Simulation summary

Within DFT-r2SCAN, substitutional Ge on the Si site in TiRuSi (No. 62) (1/8 substitution) is found to have a substitutional energy of 0.7 eV.
Within DFT-HSE06, Mg₁₉Sn₂In₃ (No. 1) (dopants on mutually distant sites) is found to have a N(E) within ~0.4 eV of EF of 0.359 states/eV per atom.
the BaCaZn (110) surface (No. 129) (film thickness 5.4 Å) was studied in DFT-PBEsol, where its specific surface energy equals 0.5 J/m2.
The neutral In vacancy (next to 12 Ag) in Ag₁₀In₃SnSb₂ (No. 6) (32-atom supercell, referenced to the pure elements) was studied in DFT-r2SCAN (remark: doubtful: a label or description may not fit the structure that was computed), where its energy of formation equals 0.4 eV.